First-principles data

Compound & Symmetry & Case & Functional & Remark & Result \\
\hline
m-hafnium oxide & - & boron interstitial defect (B$_\text{i}$), N↑ − N↓ equivalent to 1 μB at q = -2 and 0 μB at q = -3, higher-lying local minimum at q = -3 & DD-r2SCAN & one charge is never the lowest (negative U); such barriers missed their lab check, and real ones can be far lower & classical electron capture barrier at charge -2 from the configuration coordinate diagram 0.01 eV; activation barrier for capture of an electron at charge -2, Marcus model 0.01 eV \\
wurtzite gallium nitride & P6$_{3}$mc & iridium interstitial defect (Ir$_\text{i}$), total spin moment of 0 μB in the +1 charge state and 1 μB in the 0 charge state & r2SCAN & a lower electronic state was found; such barriers missed their lab check, and real ones can be far lower & classical electron capture barrier at charge +1 from the configuration coordinate diagram 0.01 eV; activation barrier for capture of an electron at charge +1, Marcus model 0.02 eV; classical barrier for hole capture at charge state 0 (configuration-coordinate diagram) 0.26 eV; Marcus hole-capture barrier, q = 0 0.10 eV \\
β-silicon nitride & - & substitutional iridium on the silicon site (Ir$_\text{Si}$), total spin moment of 1 μB in the -4 charge state and 0 μB in the -5 charge state & HSE06 & an unsure charge correction; such barriers missed their lab check, and real ones can be far lower & classical electron capture barrier at charge -4 from the configuration coordinate diagram 0.08 eV; activation barrier for capture of an electron at charge -4, Marcus model 0.08 eV \\